Calculated properties

1. COOH(ads) on (CH<sub>3</sub>)<sub>3</sub>CN-precovered Mo(321) with a (CH<sub>3</sub>)<sub>3</sub>CN areal density of 3.0 × 10^14 cm⁻², 1.67 nm² cell: RPBE//rev-vdW-DF2 (remark: the same calculation in rev-vdW-DF2 missed its lab check on clean surfaces; the layer rearranges into a lower form than its reference; the search may have missed a lower arrangement of the layer; the clean surface's cell may differ in width) change in adsorption energy from the clean surface (positive if weaker) 0.80 eV
2. Ru(chd)(CO)3 adsorbed on Ru(10-15) precovered with 5.9 NH per nm², 1.69 nm² cell, chd: 1,3-cyclohexadiene: RPBE//rev-vdW-DF2 (remark: the same calculation in rev-vdW-DF2 missed its lab check on clean surfaces; the layer rearranges into a higher form than its reference, and a lower one may exist; an adsorbed state may be short-lived; it may split as it lands; the search may have missed a lower arrangement of the layer; it binds differently on the clean surface) change in adsorption energy from the clean surface (positive if weaker) 1.51 eV